Mg3Au2Zn2 (Cmmm) by DFT-PBEsol (remark: doubtful) => DOS near EF (about ±0.4 eV) 0.267 states/eV per atom
SrLaTi2O6 (I-42m), neutral La vacancy, 40-atom cell by DFT-r2SCAN => average outward displacement of the defect's nearest neighbors 0.122 angstrom, max. displacement of host atoms 0.237 angstrom
BaCaPt₂Ga₂ (P3̄m1), neutral antisite Ca on the Ga sublattice (CaGa), 24-atom host supercell by DFT-r2SCAN => DOS near EF (about ±0.4 eV) 0.560 states/eV per atom
TaW5Mo3 (P-1) by DFT-PBEsol => DOS near EF (about ±0.4 eV) 0.455 states/eV per atom
BaMg₂S₃(010) surface (Immm), 5.2 Å thick film by MACE-MPA-0 (machine-learned potential) => E_surf 0.34 J m⁻²
SrLa₂HfO₆ (R3), S replacing O (SO) (next to 1 Hf, 2 La and 1 Sr), substituted fraction x = 1/18 by DFT-r2SCAN => calculated widest band gap in the vicinity of the Fermi level 4.014 eV, calculated gap between the highest occupied and lowest unoccupied levels 4.014 eV
Mg₂Pt₃Al(010) surface (Cmmm), 6.2 Å thick film by DFT (LDA) (remark: doubtful: it includes the strain energy of another functional's geometry) => E_surf 1.99 J m⁻²
PtNi₅(101̄0) surface (P3̄m1), 8.9 Å thick film by DFT-PBEsol => DOS near EF (about ±0.2 eV) 1.641 states/eV per atom, spin polarization near the Fermi level -70.52 %, largest on-site spin moment 0.813 μ_B
ZrSnS₄ (Pmn2₁), sheet, 2-layer-thick film by HLE17 (remark: doubtful) => hole effective mass mh* harmonically averaged over directions 0.427 m_e
Sn₂Ge₃SeTe₄(112̄0) surface (R3m), 8.7 Å thick film by r2SCAN+rVV10 (remark: doubtful: it includes the strain energy of another functional's geometry) => E_surf 0.39 J m⁻²
BaSrNi₂Pb₆ (Amm2) by SCAN (remark: doubtful: it includes the strain energy of another functional's geometry) => formation energy per atom -0.39 eV/atom
Sr₂CaGa₂Ge₂(010) surface (Immm), 11.6 Å thick film by r2SCAN+SOC (remark: doubtful: it includes the strain energy of another functional's geometry) => E_surf 0.95 J m⁻²